Calculated properties

CrHf2N5Zr2 in Immm, ferromagnetic (001) sheets with alternating magnetization | r²SCAN | near-Fermi-level density of states (DOS, window half-width ≈ 0.4 eV) 0.319 states/eV per atom | maximum local spin moment 2.783 μ_B | energy difference ΔE relative to the ferromagnetically initialised solution 1.77 meV per Cr atom
NiSe4W in P2/c | MS0 | near-Fermi-level density of states (DOS, window half-width ≈ 0.4 eV) 0.605 states/eV per atom
C4Nb6TaW in P3m1 | optB86b-vdW | near-Fermi-level density of states (DOS, window half-width ≈ 0.4 eV) 0.450 states/eV per atom
ordered Cd0.5Hg0.5Se in Fd-3m | r2SCAN+SOC | near-Fermi-level density of states (DOS, window half-width ≈ 0.4 eV) 0.378 states/eV per atom